RPBE//rev-vdW-DF2 predicts that the reaction Rh(acac)3* → Rh(CH3C(O)CHC(CH2)O)(acac)2* + H* on Rh(111) precovered with 15.9 Si per nm² (1.57 nm² cell, acac: acetylacetonate) has a reverse activation barrier from the separately adsorbed products of 0.96 eV and an apparent activation barrier, referenced to the gas-phase reactant of 2.72 eV. r²SCAN gives W in Im-3m (in uniaxial strain normal to (100), lateral lattice held) (remark: past the first instability in r2SCAN) a d(W–W) (most elongated W–W bond, tensile strain ε = 36%) of 4.307 Å. HSE06 gives Y on Ti's site in anatase TiO2 in I41/amd (charge +1, spin 1, about D2d symmetry, nucleus: O with 2 Ti at 2.13 to 2.14 Å and 1 Y at 2.33 Å, with the most spin, mean of 2 alike) (remark: a lower, rearranged state exists) a smallest-magnitude principal value of the ¹⁷O hyperfine tensor of 40.5 MHz, an intermediate-magnitude principal value of the ¹⁷O hyperfine tensor of 41.7 MHz, an oxygen-17 hyperfine interaction tensor eigenvalue farthest from zero of -155 MHz and a core spin-polarisation contribution to A$_{iso}$(¹⁷O) of 56.0 MHz. HSE06 on r2SCAN+rVV10 geometries predicts that Ti-substituted Pbca ZrO$_{2}$ (antipolar orthorhombic), Ti/(all cations) = 6.25% (polar-phase (111) in-plane lattice, ε$_{∥}$ = +2%, this phase in its lowest-energy epitaxial orientation, single quasirandom Zr$_{30}$Ti$_{2}$O$_{64}$ supercell) (remark: not checked against measurements) has an E$_{HOMO}$ − E$_{HOMO}$(polar Pca2_1 film), anion-aligned of -0.02 eV and an E$_{CBM}$ − E$_{CBM}$(polar Pca21 film), aligned at the anions of -0.23 eV. ωB97X-D3(BJ) predicts that gaseous AsCl2(OtBu) (name: (tert-butoxy)dichloroarsine) has a Hirshfeld partial charge on arsenic of 0.41 e, a Hirshfeld charge on each Cl atom of -0.15 e and a Hirshfeld charge q(OtBu) of -0.11 e. r2SCAN+rVV10 predicts that the antipolar Pbca phase of ZrO$_{2}$ with Sb substituted on 18.8% of the cation sites and 4.69% of the O sites vacant for charge compensation (fully relaxed Zr$_{26}$Sb$_{6}$O$_{61}$ supercell, one special quasi-random structure) (remark: a more distorted form of the stress-free antipolar phase is lower) has a crystal volume per cation-sublattice site of 34.58 Å^3. r²SCAN gives an O atom (bonded to 4 In; 3.87 Å from the defect) at an O vacancy holding two H (charge +2; as one H on metal and a hydroxyl; the missing O was bonded to 3 In and 1 Zn; nearest metals In at 1.9 Å, In at 2.3 Å, Zn at 2.6 Å, In at 2.8 Å and In at 3.4 Å) in amorphous oxide with a metal composition of In:Ga:Zn = 10:1:1 (remark: such values missed their lab check; a learned potential made the glass) a ¹⁷O quadrupolar coupling constant C_Q of 2.01 MHz and a η$_{Q}$ of 0.33. HSE06 predicts that a single F-for-O substitution in an amorphous oxide with cation composition In:Ga:Zn = 1:1:2 (local environment of the original O: Zn–O 1.94 and 2.00 Å, In–O 2.12 Å, Ga–O 2.14 Å) (remark: a learned potential made the glass; not checked against measurements; one site in one model; includes a lasting rearrangement of the glass) has a (−/+) transition level below the conduction band of -0.56 eV. r2SCAN+rVV10 predicts that the reaction C6H6N* + H2O → aniline + OH* at a full inhibitor layer of aniline (bound by aniline + OH* → C6H6N* + H2O; 4.5 per nm²) on amorphous Al2O3 with 7.2 OH per nm² (1.11 nm² cell) (remark: one patch of a glass that a learned potential made; the slab has a lower form) has a d$_{TS}$(H–N) of the bond formed in the reaction of 1.37 Å, a d$_{TS}$(O–Al) of the bond formed in the reaction of 2.08 Å, an O–H separation at the saddle point for the bond that breaks of 1.14 Å, a N–Al separation at the saddle point for the bond that breaks of 2.01 Å, a lower limit of the transition-state imaginary frequency of 831 1/cm and a zero-point correction to the TS energy referenced to the separated reactants of 0.01 eV. HSE06//r2SCAN+rVV10 gives the removal of one surface atom as ZnF2(g) on rearranged form of fluorinated wurtzite ZnO(10-10), with F, after adsorbing 4.5 HF per nm² (1.34 nm² cell) (remark: not checked against measurements; a rebuilt layer, which a real surface needn't reach; an upper bound) a removal energy at the easiest site found, with any ligands taken from the surface of 1.90 eV. r2SCAN on r2SCAN+rVV10 geometries predicts that an N atom (in C8H19HfN2; bonded to 2 C and Hf) of the adsorbed product of the step O-Hf(NEt2)3* → O-Hf(NEt2)(NEtCHMe)* + HNEt2 (earlier: Hf(NEt2)4 binds at O-H and loses NEt2 as HNEt2) on α-cristobalite SiO$_{2}$(101) surface with 4.9 single silanol groups per nm² (θ = 0.61 nm⁻²) (remark: the product may have lower forms) has a Bader effective charge of nitrogen in the ground state of -1.29 e, a final-state Bader charge of N, including the core-hole charge of -1.18 e and a Bader electrons gained by the adsorbate upon core-hole creation (overestimates the charge transfer) of 0.15. r²SCAN gives a nearest-neighbor H$_{\mathrm{i}}$–H$_{\mathrm{i}}$ pair in tungstenite (WS$_{2}$) in P6$_{3}$/mmc, no. 194 (2H polytype, at the measured lattice, charge 0, atom: W with 6 S at 2.38 to 2.41 Å, 4.7 Å from the defect) a ground-state partial charge on tungsten from Bader analysis of 1.36 e and a Δq$_{Bader}$(W) relative to the pristine bulk of 0.00 e. ωB97M-V/SMD//B3LYP-D4 predicts that the reaction of HF with Si(NH$_{2}$)(NHSiH$_{3}$)$_{3}$ in water to give SiH$_{3}$(NH$_{2}$) and SiF(NH$_{2}$)(NHSiH$_{3}$)$_{2}$ (in pure water, 1 M undissociated molecules, continuum solvation only) (remark: checked against only a few measurements; the continuum hydrates HF too weakly) has a ΔG of reaction (25 °C) of -82.4 kJ/mol and an E$_{el}$(products) − E$_{el}$(reactants) of -71.7 kJ/mol. BEEF-vdW on rev-vdW-DF2 geometries gives an ordered monolayer of the alkyne C10H18 (R-C≡CH → RCC* + ½ H2, R = octyl) on bare Cu(111) surface (remark: not checked against measurements; a small difference, which magnifies errors) a differential reaction energy per molecule from 3.64 to 4.55 molecules/nm² (negative = favorable) of -0.6 eV and a differential reaction energy per molecule from 4.55 to 5.21 molecules/nm² (negative = favorable) of 0.0 eV. r2SCAN+rVV10 gives an antiparallel bilayer of PtS2 sliding from AbC AcB to AbC BaC stacking (at +2% biaxial strain, sites lettered from the bottom, anions in capitals) (remark: not checked against measurements) an a (fixed at the monolayer value for the given strain) of 3.598 Å, an electrostatic potential step change (top − bottom, in vacuum) of -200.6 mV, a 2D ferroelectric polarization (half the magnitude of the out-of-plane dipole change per area on switching) of 0.888 pC/m, a layer-layer binding energy of 19.92 meV/Å^2, an energy barrier to lateral sliding of the layers of 25.12 meV per unit cell and an energy barrier per unit area for interlayer sliding of 2.241 meV/Å^2. detailed balance with unit sticking on rev-vdW-DF2 predicts that NHNH(ads) on Pt(111) (remark: this method missed its lab check on binding energies) has a desorption rate constant at 200 °C, log10(k/s⁻¹) of 1.0, a desorption rate constant at 300 °C, log10(k/s⁻¹) of 3.9 and a desorption rate constant at 400 °C, log10(k/s⁻¹) of 5.8. GGA-PBEsol gives (Li, Si)-codoped w-GaN with Li on 4.17% and Si on 8.33% of cation sites (fully relaxed Ga$_{42}$Si$_{4}$Li$_{2}$N$_{48}$ supercell, one special quasi-random structure) (remark: not checked against measurements) a unit-cell edge length a of 3.164 Å and a unit-cell parameter c of 5.147 Å. PBE0-D3(BJ)//ωB97X-D3(BJ) predicts that the dissociative attachment process e + ClNO$_{2}$ → Cl + NO$_{2}$⁻ in the gas phase (remark: not checked against measurements) has a 0 K thermochemical limit for the reaction of -0.52 eV. r2SCAN + T-matrix and Boltzmann transport predicts that O$_{\mathrm{C}}$ in 4H-SiC in P6$_{3}$mc, no. 186 (polytype 4H, h-type C site, defect charge +1, unpaired electrons: 1, carrier scattering omitted, 1E20 defects/cm3, temperature 300 K, relaxation-time approx.) (remark: this method missed its lab check on dopants that give free carriers; the defect's scattering is probably a little low; leaves out scattering by the defect's spin or reorientation) has a phonon frequency at 50% thermal conductivity accumulation of 2.7 THz and a phonon mean free path at 50% cumulative thermal conductivity of 1300 nm. PBE0-D3(BJ)//ωB97X-D3(BJ) predicts that HfCl$_{3}$⁻ formation through loss of neutral SiCl$_{3}$ in DEA to gaseous Hf(SiCl$_{3}$)Cl$_{3}$ (remark: not checked against measurements) has a 0 K thermochemical limit for the reaction of 1.52 eV. r²SCAN gives an In atom (bonded to 5 O; 3.58 Å from the defect) at an O vacancy holding one H (charge -1; as H on metal; the missing O was bonded to 3 In; nearest metals In at 1.8 Å, In at 1.9 Å, In at 2.1 Å, Ga at 3.5 Å and In at 3.7 Å) in amorphous oxide with a metal composition of In:Ga:Zn = 3:1:1 (remark: not checked against measurements; a learned potential made the glass; it may ionize in a larger cell; metals trap two of the electrons, and in HSE06 such forms are almost never as stable as charge +1; without the cell's charged background, about 0.2 eV higher per unit of positive charge; with the core hole its sign may differ) an In 1s XPS binding energy shift (initial-state approximation) referenced to the mean of all In sites in the defect-free film of -0.09 eV and an In 1s BE shift (initial state only, same atom, defective minus pristine) of 0.07 eV. LAK on r2SCAN geometries predicts that InGaZnO$_{4}$ in the R3m structure with 11.1% Al occupancy of the Zn positions (dopant density 1.4×10²¹ cm⁻³) (Ga and Zn ordered into separate layers, periodic impurities in the neutral charge state, lattice vectors from r2SCAN before doping, SOC off) (remark: not checked against measurements) has an E$_{F}$ − E$_{C}$ of 1.298 eV. ωB97M-V//ωB97X-D3(BJ) predicts that the gas-phase DEA reaction SiF(OSiH$_{3}$) + e⁻ → Si(OSiH$_{3}$) + F⁻ (remark: not checked against measurements) has a 0 K thermochemical limit for the reaction of 3.28 eV. HISS gives a nearest-neighbor Va$_{\mathrm{Si}}$–Zn$_{\mathrm{Si}}$ pair in Si (overall spin moment 1 μB when the defect charge is -1, 2 μB when it is -2, metastable arrangement when it is -2) (remark: it has rearranged away from the named sites; the spin is unsure; the carrier moves to other atoms on the way, and a lower barrier may exist; the carrier changes its orbital on the way; one vibration describes it poorly; such barriers missed their lab check, and real ones can be far lower) a classical e⁻ capture barrier (CCD curve crossing, q$_{initial}$ = -1) of 0.17 eV and an electron capture barrier from Marcus theory (initial charge state -1) of 0.03 eV. HSE06 predicts that polar orthorhombic (Pca21) HfO$_{2}$ with Ni on 3.12% of the cation sites and compensating vacancies on 1.56% of the O sites (cell and ions relaxed to zero stress, single Hf$_{31}$NiO$_{63}$ SQS cell, single-domain state, 1 along the long axis, 3 along P measured from the fluorite phase) (remark: not checked against measurements) has an elastic constant C$_{44}$ of 92 GPa, an elastic constant C$_{55}$ of 83 GPa and an elastic constant C$_{66}$ of 123 GPa. rev-vdW-DF2 gives CH$_{3}$I on Si-terminated CoSi$_{2}$(111) a ΔZPE of adsorption of 0.01 eV, a total net Bader charge summed over the adsorbate atoms of 0.14 e, a ΔΦ upon adsorption (1 adsorbate per 1.12 nm²) of -0.84 eV and a harmonic ν$_{max}$ of the adsorbate of 3103 1/cm. ωB97M-V/SMD//B3LYP-D4 predicts that the aqueous cleavage of the Si-O bond of SiH2(OSiH3)-OSiH3 (a cluster model of hydrogen silsesquioxane) by F⁻ (3 further explicit waters, etchant at 1 mol/L, associative path) (remark: this method missed its lab check; no saddle was found, so a constrained structure stands in for it) has a ΔG$_{TS1}$ relative to the sum of the isolated reactants (Si–F bond making, T = 25 °C) of 117.9 kJ/mol and a ΔG(isolated reactants → transition state 2) for cleavage of the Si–O bond at 25 °C of 68.5 kJ/mol. GGA-PBEsol gives Nb on Hf's site in a stack of monoclinic HfO2(010) between Mo(110) electrodes with 5.6 more O per nm² (3.2 Å from the electrode's outer plane at interface 1, in the monoclinic HfO2, at a site bonded to 7 O, 9.4×10¹³ per cm²) (remark: one site in one model; not checked against measurements) a formation energy at the electrode's Fermi level (against bcc Nb and hcp Hf) of 2.72 eV. LAK + Landauer transport predicts that the Σ5 (310)[001] symmetric tilt GB in CsCl-type RuAl with Ti on Ru sites (with 1.18 solute atoms per square nanometre) (remark: the same calculation in r2SCAN missed its lab check on pure metals' clean boundaries; may not be converged) has a Δγ$_{GB}$ (specific resistance change from the clean GB) of 0.010 fΩ m², a specific resistance (resistance × area) of 2.58 fΩ m², an average reflection probability R of 77.0 % and a conductance per area from the Landauer formula of 0.2986 ×10¹⁵ S/m². LAK predicts that fcc Ir in Fm-3m (r2SCAN structure) has a ballistic-limit conductance per cross-sectional area, current crossing the (001) plane of 1.99 ×10¹⁵ S/m², a ballistic-limit conductance per cross-sectional area, current crossing the (110) plane of 1.98 ×10¹⁵ S/m² and a ballistic-limit conductance per cross-sectional area, current crossing the (111) plane of 1.86 ×10¹⁵ S/m². ωB97M-V//ωB97X-D3(BJ) predicts that gaseous GeMe2(NMe2)⁺ (cation of: (dimethylamido)dimethylgermanium) has a lowest-energy spin multiplicity of 1. HISS + one-dimensional multiphonon theory with HSE06 coupling predicts that Va$_{\mathrm{In}}$ in bixbyite In$_{2}$O$_{3}$ in Ia$\bar{3}$, no. 206 (on In bonded to 6 O at 2.19 Å on average, magnetization 2 μB per cell at charge +1 and 1 μB per cell at charge 0) (remark: the same atoms are lower as another defect; other routes probably dominate; depends on where the coupling is taken; such values missed their lab check badly, and real capture can be far faster) has an electron capture cross-section σ$_{n}$ at room temperature via direct multiphonon emission, defect charge q = +1 before capture of 2.1e-16 cm².